Computed values

Calculations on rhombohedral Rh<sub>4</sub>P<sub>4</sub>Se<sub>3</sub>S (R3) with HSE06 yield a median energy of the optical transitions of 4.496 eV and an energy of mixing from RhPSe and RhPS in the P213 structure of 10.87 meV/atom.

With LDA, we obtain for Mn substituting for Cd (Mn<sub>Cd</sub>) (site 4 of 5) in triclinic Cd<sub>5</sub>HgTe<sub>6</sub> (P1) (sublattice concentration 1/10) (remark: doubtful: it includes the strain energy of another functional's geometry) a substitution energy of 0.96 eV.

Calculations on the (001) surface of WCr (P4/nmm) (12.0 Å film) with SevenNet-0 (machine-learned potential) yield a surface energy of 3.64 J/m2.

With PBEsol, we obtain for PtNi3 (P63/mmc) a lattice constant a of 5.097 Å and a lattice constant c of 4.151 Å.

Calculations on monoclinic Ga<sub>5</sub>AlPNAs<sub>4</sub> (Cm) with mBEEF (remark: doubtful: it includes the strain energy of another functional's geometry) yield an energy of formation of -0.37 eV/atom.

Calculations on Zn replacing Pt (Zn_Pt) (site 2 of 2) in hexagonal VWPt6 (P-6m2, no. 187) (substituted fraction x = 1/18) with r²SCAN yield a density of states within about 0.4 eV of the Fermi level of 0.716 states/eV per atom, a spin polarisation near the Fermi level of 26.33 %, a net spin moment of the cell of 4.538 μB and a largest spin moment on one atom of 1.746 μB.

Calculations on a neutral native Al interstitial (Al<sub>i</sub>) in triclinic CdAl<sub>2</sub>S<sub>3</sub>Se (P1) (35-atom supercell, referenced to the pure elements) with HSE06 yield a defect formation energy of 3.14 eV.

With r2SCAN+SOC, we obtain for orthorhombic LaTi<sub>15</sub>Ni<sub>8</sub> (Imm2) a density of states within about 0.4 eV of the Fermi level of 1.357 states/eV per atom.

Calculations on Ba6Mg5Ag (Cmmm) with HISS yield a density of states within about 0.4 eV of the Fermi level of 0.806 states/eV per atom.

With r²SCAN, we obtain for orthorhombic ScIrGa (Pnma) a lattice constant a of 6.383 Å, a lattice constant b of 4.254 Å and a lattice constant c of 7.493 Å.

With rev-vdW-DF2, we obtain for Nb2W2S5Se3 (Cm) a density of states within about 0.4 eV of the Fermi level of 0.389 states/eV per atom.

With HSE06+D3(BJ), we obtain for trigonal NiTeS (P3m1) a theoretical band gap of 0.00 eV.

With PBEsol, we obtain for rhombohedral MoW<sub>3</sub>Cr<sub>9</sub> (R3m) a theoretical band gap of 0.00 eV.

With rev-vdW-DF2, we obtain for an orthorhombic La<sub>3</sub>Pd(100) slab (Pnma) (10.8-Å-thick slab) (remark: doubtful: it includes the strain energy of another functional's geometry) a surface energy of 1.01 J/m2.

Calculations on a neutral Pd-on-Cu antisite (Pd<sub>Cu</sub>) in cubic ScPdCuSn (F-43m) (cell size N<sub>atoms</sub> = 32) with r²SCAN yield a mean outward shift of the defect site's first shell of neighbours of 0.020 Å and a largest shift of a host atom of 0.032 Å.

With HSE06, we obtain for a neutral Ga-on-Se antisite (site 2 of 2) in Y4GaTeSe2 (P2/m) (32-atom cell, from the pure elements) (remark: doubtful: it includes the strain energy of another functional's geometry) a defect formation energy of 2.74 eV.

With WC, we obtain for Ni3Sn-type La<sub>3</sub>Al a density of states within about 0.2 eV of the Fermi level of 1.164 states/eV per atom.

Calculations on Zr5Sc3Pb8 (Cm) with PBEsol yield a theoretical band gap of 0.00 eV.

With HSE06, we obtain for a neutral missing O atom (v<sub>O</sub>) (site 6 of 7) in monoclinic rubidium hexatitanate (Rb<sub>2</sub>Ti<sub>6</sub>O<sub>13</sub>) (C2/m) (42-atom supercell, referenced to the pure elements) a defect formation energy of 5.52 eV.

With BEEF-vdW, we obtain for Zn substituting for Pd (Zn<sub>Pd</sub>) (next to 6 Ag, 2 In and 3 Ni) in trigonal PdNiAgIn<sub>2</sub> (P3m1) (sublattice concentration 1/6) (remark: doubtful: it includes the strain energy of another functional's geometry) a substitution energy of 0.22 eV.

Calculations on a cubic MoFe<sub>2</sub>Al(110) slab (Fm-3m) (8.2-Å-thick slab) with PBEsol (remark: not the ground state) yield a density of states within about 0.2 eV of the Fermi level of 0.893 states/eV per atom, a spin polarisation near the Fermi level of -16.78 % and a largest spin moment on one atom of 0.909 μB.

With r²SCAN, we obtain for Ga2AlPAs2 (Imm2) a volume of 21.9 Å³/atom.

Calculations on an orthorhombic TaW<sub>5</sub>Mo<sub>6</sub>(001) slab (Immm) (20.1-Å-thick slab) with EAM (force field) yield a surface energy of 2.38 J/m2.

With r²SCAN, we obtain for a neutral Ni-on-Al antisite (Ni<sub>Al</sub>) (next to 11 Al and 1 Ni) in tetragonal NiAl<sub>8</sub> (I4/mmm) (cell size N<sub>atoms</sub> = 27) a mean outward shift of the defect site's first shell of neighbours of -0.048 Å and a largest shift of a host atom of 0.154 Å.